Calculated properties

Crystal & Space group & System & Functional & Remark & Result \\
\hline
Au & Im-3m & Co substituting for Au, 3.12% Co & DFT-r2SCAN & - & density of states within about 0.4 eV of the Fermi level 0.278 states/eV per atom; spin polarisation near the Fermi level -3.60 %; net spin moment of the cell 2.023 μB; largest spin moment on one atom 2.108 μB \\
Ba8 Bi5 Te1 & I-4 & - & HISS & - & density of states within about 0.4 eV of the Fermi level 0.612 states/eV per atom \\
Mg2 O4 V1 & Fd-3m & Mn_V, on 1 of 4 sublattice sites & DFT-PBEsol & - & density of states within about 0.4 eV of the Fermi level 0.360 states/eV per atom; spin polarisation near the Fermi level 87.61 %; net spin moment of the cell 6 μB; largest spin moment on one atom 3.556 μB \\
Fe3 Ni4 Pd1 Pt4 & Pm & Pd_Fe× (next to 6 Ni, 2 Pd and 4 Pt), periodic cell with 24 atoms & DFT-r2SCAN & - & density of states within about 0.4 eV of the Fermi level 0.681 states/eV per atom; spin polarisation near the Fermi level -48.43 %; net spin moment of the cell 26.31 μB; largest spin moment on one atom 3.334 μB \\
NbW3S8 & Pm & Cl substituting for S (site 7 of 8), 1 in 32 & rev-vdW-DF2 & - & density of states within about 0.4 eV of the Fermi level 0.234 states/eV per atom \\
Ca1 In12 La3 & P4/mmm & Laᵢ×, periodic cell with 32 atoms & DFT (LDA) & doubtful: a label or description may not fit the structure that was computed & density of states within about 0.4 eV of the Fermi level 0.501 states/eV per atom \\
B2 Nb1 & P-3m1 & Ge_Nb, on 1 of 18 sublattice sites & SG4 & - & density of states within about 0.4 eV of the Fermi level 0.330 states/eV per atom \\
Al1 Au2 Ti1 & Fm-3m & - & r2SCAN+rVV10+SOC & - & density of states within about 0.4 eV of the Fermi level 0.548 states/eV per atom \\
Mn5Si3-type Y₅Si₃ & - & Co_Si, on 1 of 12 sublattice sites & HSE12s & - & density of states within about 0.4 eV of the Fermi level 0.517 states/eV per atom \\
hcp Fe & - & Ta_Fe, on 1 of 36 sublattice sites & DFT-PBEsol & doubtful: it relaxed to a cell whose proportions differ from the given one's by over 8% & density of states within about 0.4 eV of the Fermi level 1.262 states/eV per atom; spin polarisation near the Fermi level -0.81 %; net spin moment of the cell 0.351 μB; largest spin moment on one atom 0.934 μB \\
Ru3 Sc2 Si3 Ti1 & Cm & Sb_Si (next to 3 Ru, 4 Sc and 2 Ti), on 1 of 9 sublattice sites & vdW-DF & - & density of states within about 0.4 eV of the Fermi level 0.448 states/eV per atom \\
Ge7 Ti10 & P-31m & Mn_Ti (site 2 of 3), on 1 of 20 sublattice sites & DFT-HSE06 & - & density of states within about 0.4 eV of the Fermi level 0.437 states/eV per atom; spin polarisation near the Fermi level 2.34 %; net spin moment of the cell 2.018 μB; largest spin moment on one atom 3.973 μB \\
B1 Mo1 & C2/c & Pt_Mo, on 1 of 14 sublattice sites & DFT-PBEsol & - & density of states within about 0.4 eV of the Fermi level 0.438 states/eV per atom \\
Pt3 V1 & Pm-3m & Ir_Pt, on 1 of 24 sublattice sites & DFT-r2SCAN & doubtful & density of states within about 0.4 eV of the Fermi level 0.884 states/eV per atom; spin polarisation near the Fermi level 55.62 %; net spin moment of the cell 10.44 μB; largest spin moment on one atom 1.767 μB \\
Mo1 Ta1 W2 & P4/mmm & Hf_Ta, on 1 of 8 sublattice sites & DFT-HSE06 & - & density of states within about 0.4 eV of the Fermi level 0.354 states/eV per atom \\
Hf1 Nb1 O4 & P-42₁m & V_Nb×, periodic cell with 24 atoms & r2SCAN+D3(BJ) & doubtful: a missing or small moment may come from starting with too little spin, or none & density of states within about 0.4 eV of the Fermi level 0.382 states/eV per atom \\
GaAlSb2 & C222 & Te substituting for Sb, 10% Te & r2SCAN+SOC & - & density of states within about 0.4 eV of the Fermi level 0.367 states/eV per atom \\
Ir6 Mo1 V1 & P-6m2 & Mo_Ir× (site 2 of 2), periodic cell with 24 atoms & DFT-HSE06 & - & density of states within about 0.4 eV of the Fermi level 0.397 states/eV per atom \\
Hf1 Te10 Ti4 & P-3m1 & V_Ti× (site 1 of 2), periodic cell with 45 atoms & HISS & - & density of states within about 0.4 eV of the Fermi level 0.303 states/eV per atom \\
Al1 Mg1 Zr2 & I4/mmm & - & DFT-r2SCAN & - & density of states within about 0.4 eV of the Fermi level 0.816 states/eV per atom \\
Cu1 O1 & P4₂/mmc & P_O, 25% P-doped & DFT-PBEsol & - & density of states within about 0.4 eV of the Fermi level 0.320 states/eV per atom \\
Ag3 Ga1 Pd12 & P4/mmm & - & optPBE-vdW & - & density of states within about 0.4 eV of the Fermi level 0.937 states/eV per atom \\
Fe1 Mn1 Ni4 Pt2 & Pmm2 & - & rMS-RPBEl & - & density of states within about 0.4 eV of the Fermi level 0.569 states/eV per atom; spin polarisation near the Fermi level -26.31 %; largest spin moment on one atom 3.759 μB \\
Na1 O4 Pt3 & Pm-3n & P_O, on 1 of 16 sublattice sites & DFT-r2SCAN & - & density of states within about 0.4 eV of the Fermi level 0.240 states/eV per atom \\